First-principles data

formula & symmetry & system & theory & result \\
\hline
NbNi9Al2 & P4/mmm & -0.75% uniaxial strain along [100] & DFT (PBEsol) & V/N 11.2 A^3/atom \\
TiHf₃N₄ & Pm-3m, #221 & - & r2SCAN meta-GGA & bulk elastic modulus 289 GPa \\
AlCuPtRu₂ & I4mm, #107 & - & DFT (PBEsol) & average DOS within approximately ±0.2 eV of the Fermi level 1.025 states/eV per atom \\
CoPdGeSi & Pm, #6 & - & r2SCAN meta-GGA & average DOS within approximately ±0.2 eV of the Fermi level 0.289 states/eV per atom \\
Zn₃MgO₄ & P3m1, #156 & +1.6% [1-100] uniaxial strain, lateral dimensions fixed & DFT-LDA & electron band mass 0.21 m₀ \\
Zr₂Hf₂CN₃ & Imm2, #44 & - & DFT (PBEsol) & formation energy per atom -1.77 eV/atom \\
AuCo₂ & P6₃/mmc, #194 & pressure: 6 GPa & DFT (PBEsol) & V/N 12.6 A^3/atom \\
Ta₂CrRbO₇ & Pmc2₁, #26 & - & PBE+U & a 11.10 Å; b-axis lattice constant 5.174 Å; c-axis lattice parameter 5.407 Å \\